Calculated properties

Formula	Symmetry	Theory	Magnetization M [μB per atom]
CoCu3	C2/c	r2SCAN	0.45